crystal, space group, system, method, remark, result
wurtzite GaN, -, "(B_Ga + Ca_Ga) complex, total magnetic moment 1 μB for q = 0 and 0 μB for q = -1", HSE06, "from an extrapolated curve; such barriers missed their lab check, and real ones can be far lower", classical capture barrier from the configuration-coordinate curves (hole capture at charge -1) 0.06 eV
HfO2, "Pca21, No. 29", "N_O, on O bonded to 3 Hf at 2.10 Å on average, magnetization 1 μB per cell at charge +4 and 0 μB per cell at charge +3", DD-r2SCAN, "it has rearranged away from the named sites; one charge is never the lowest (negative U); such barriers missed their lab check, and real ones can be far lower", classical capture barrier from the configuration-coordinate curves (hole capture at charge +3) 0.00 eV; Marcus capture barrier (hole capture at charge +3) 0.00 eV
β-Ga2O3, -, "(Zr_Ga + V_Ga) complex, Ga sites: CN = 4 to O, d_avg = 1.84 Å, and CN = 4 to O, d_avg = 1.84 Å, M = 2 μB (q = 0), 1 μB (q = -1)", HISS, "it has rearranged away from the named sites; one charge is never the lowest (negative U); from an extrapolated curve; such barriers missed their lab check, and real ones can be far lower", classical capture barrier from the configuration-coordinate curves (electron capture at charge 0) 0.36 eV
diamond cubic Si, -, "(In_Si + Ni_i) complex, N↑ − N↓ equivalent to 1 μB at q = 0 and 0 μB at q = -1, higher-lying local minimum at q = 0", HSE06, "such barriers missed their lab check, and real ones can be far lower", classical capture barrier from the configuration-coordinate curves (electron capture at charge 0) 2.19 eV; Marcus capture barrier (electron capture at charge 0) 1.72 eV; Marcus capture barrier (hole capture at charge -1) 0.09 eV